LDA gives ScNbO4 [P-4m2] (remark: doubtful) a conduction-band effective mass of 0.58 m_e.
r2SCAN predicts that TiWO5 [Pm] (biaxially strained by +1% in the (001) plane) (remark: doubtful) has a conduction-band effective mass of 0.77 m_e.
r2SCAN gives SnGeSi2O8 [Imm2] (at a pressure of 5 GPa) a conduction-band effective mass of 0.34 m_e.
PBE gives InAl3O6 [Cm] a conduction-band effective mass of 0.33 m_e.
As measured, unstrained In2O3 (cubic, Ia-3) has an electron mass of 0.3 m_e. r²SCAN+D3(BJ) gives rhombohedral In2O3 (under +1.5% shear between [1-100] and [0001]) a conduction-band effective mass of 0.19 m_e.
PBEsol predicts that Mg6CdZnO8 [P4/mmm] has a conduction-band effective mass of 0.27 m_e.
RPBE predicts that KLiNb2O6 [R3m] (R3m chemical order, 70% hetero-pairs) has a conduction-band effective mass of 2.73 m_e.
r2SCAN gives MgZnO2 [C2/m] a conduction-band effective mass of 0.30 m_e.
PBE gives ScGe2SbSe5 [P3m1] (remark: doubtful) a conduction-band effective mass of 0.58 m_e.
GFN1-xTB (tight binding) predicts that Si5GeN8 [Pm] (uniaxial strain ∥ [100]: +1.5%, transverse dimensions constant) (remark: doubtful) has a conduction-band effective mass of 0.71 m_e.
PBE predicts that ZnSiO3 [C2/m] has a conduction-band effective mass of 0.31 m_e.
LDA gives Mo2STe3 [P3m1] (biaxially strained by -2% in the (0001) plane) a conduction-band effective mass of 0.50 m_e.